With r2SCAN meta-GGA, we obtain for UCrB₄ (space group Pbam) a C<sub>44</sub> of 236 GPa, a C<sub>55</sub> of 230 GPa and a C<sub>66</sub> of 260 GPa.